Simulation summary

[PET-OMat-S (machine-learned potential)] Bi3Cd2Mg2K in R-3m: ΔEf = -0.20 eV atom⁻¹
[rVV10] Bi2Br4ICl in Cm: ΔEf = -1.01 eV atom⁻¹
[r2SCAN meta-GGA] SnHgPb2Se4 in P2/m: ΔEf = -0.45 eV atom⁻¹
[PET-OMat-S (machine-learned potential)] Mg2Na2SbAs in P4mm, 1/1 superlattice: ΔEf = -0.55 eV atom⁻¹